Simulation summary

Crystal  System  Method  Remark  Result
Cl-substituted, OH-terminated amorphous InGaZnO4 (rearranged, 5.2 OH nm⁻² replaced)  removal of one surface atom as ZnCl2(g), 1.16 nm^2 surface supercell  rev-vdW-DF2//r²SCAN+rVV10  not checked against measurements; a rebuilt layer, which a real surface needn't reach; an upper bound; one patch of a glass that a learned potential made  removal energy (at the easiest site found, with any ligands taken from the surface) 3.19 eV
CCHCHO* + O* → CCHCO* + OH* on Cu(111)  -  rev-vdW-DF2  this method missed its lab check  activation barrier from the separately adsorbed reactants 1.18 eV
gaseous AlCl3(SMe2)⁻  doublet, in loosely held pieces, anion of: trichloro(dimethyl sulfide)aluminium  ωB97X-D3(BJ)  -  zero-point energy 2.044 eV
interstitial N at the coincidence interface of C54 TiSi2(001) with Si-terminated 3C-SiC(111)  most stable site, one solute atom per 0.59 nm², matched at 3:7 surface cells, rotated by 10.7°, SiC strained by 1.6% and 1%, with a the shortest axis and c the longest  r²SCAN  an idealized interface, with no sites tried inside the SiC  shortest N-Si distance from the solute 1.72 Å; shortest N-Ti distance from the solute 2.11 Å; Bader charge of the N solute -2.38 e; Voronoi volume of the N solute 10.1 Å³
a-TiO2 slab with 4.1 surface OH per nm²  reaction C6H11O* + H2O → C6H12O + OH* at a full inhibitor layer of 3-hexyne (bound by hexyne + H* → C6H11*; 2.7 per nm²), lateral cell area 1.46 nm², under 10 Pa of gas  transition-state theory on ωB97M-V//r²SCAN+rVV10  r2SCAN+rVV10 missed its lab check on layers' densities and losses; one patch of a glass that a learned potential made; the loss may only thin the layer  log10 of the net rate per site in s⁻¹, ignoring competing reactions (150 °C) -1.1; log10 of the net rate per site in s⁻¹, ignoring competing reactions (250 °C) -0.8; log10 of the net rate per site in s⁻¹, ignoring competing reactions (350 °C) -0.6; log10 of the net rate per site in s⁻¹, ignoring competing reactions (450 °C) -0.4
Si4O5N2 on (001) silicon  Si dangling bond (backed by three Si, a centre of the Pb family) with added S near the interface, located in Si, interface 1 at a distance of 0.9 Å  HISS  one site in one model; one charge is only metastable; a lower structure may be missing; the passivant also bonds to other atoms; a nearby site is lower; a lower state of another sort isn't counted; includes a wider rearrangement of the stack; the same calculation in HSE06 missed its lab check  transition level above valence band of Si (+1/0) 2.00 eV
clean TiN(100) surface  reaction [C2F3O2]* + Ru(tmm)(CO)3 → [C2F3O2]Ru(tmm)(CO)2* + CO (Ru(tmm)(CO)3 = tricarbonyl(trimethylenemethane)ruthenium) at a full inhibitor layer of CF3COOH (bound by CF3COOH → C2O2F3* + ½ H2; 5.6 per nm²), less one molecule per cell,, lateral cell area 1.78 nm², under 10 Pa of gas  transition-state theory on optB88-vdW//r²SCAN+rVV10  not checked against measurements; from a constrained structure, not a true saddle; its electronic state is in doubt; with estimated vibrations  log10 of the rate constant of the reaction from the adsorbed state in s⁻¹ (250 °C) -39.5
Si0.5Ge0.5(100)-2×1 passivated with one chlorine atom per dimer atom  recoil ejection of SiCl from the surface, kick along the outward normal to the group SiCl as a whole, which has 1 Si-Si and 2 Si-Ge bonds to the surface and whose Si lies 2.05 Å below the highest atom, 1.22 nm² cell at 0 K  r²SCAN  Bader's method divides the host's own bonds unreliably  Bader charge of the kicked Si (before the kick) 0.90 e; mean Bader charge of the Ge bonded to it (before the kick) 0.10 e; mean Bader charge of the Si bonded to it (before the kick) 0.09 e
gas-phase reaction WOCl4 + SiH4 → W(O)HCl3 + SiH3Cl  -  PBE0-D3(BJ)  not checked against measurements  reaction enthalpy at 298 K -8.0 kJ/mol; reaction entropy at 298 K and 1 bar 32 J/(mol K)
formation of CHOH* and H* from CH2OH* on the Mo/N-terminated β-Mo2N(001) slab  -  rev-vdW-DF2  not checked against measurements; the program warned about an electronic state  reaction energy (each species adsorbed separately) 0.07 eV
pristine Ru(0001)  (2,4-dimethylpentadienyl)(ethylcyclopentadienyl)ruthenium adsorbed on a full inhibitor layer of bis(dimethylamino)dimethylsilane (bound by SiMe2(NMe2)2 → SiC6H17N2* + ½ H2; 1.9 per nm²), less one molecule per cell,, lateral cell area 1.57 nm², under 10 Pa of gas  transition-state theory on r²SCAN+rVV10  not checked against measurements; with estimated vibrations  log10 of the equilibrium fractional coverage by the intact molecule, ignoring reactions (250 °C) -2.5
reaction Al(CH3CH(CH2)CH3)2* → Al(CH3CH(CH2)CH3)* + CH3CH(CH2)CH3* on Al-terminated γ-TiAl(110)  -  optB88-vdW//rev-vdW-DF2  the same calculation in rev-vdW-DF2 missed its lab check; no saddle, as the path falls straight to the products; the top lies below the separated reactants or products  energy of the proposed path's top above the adsorbed reactant -0.02 eV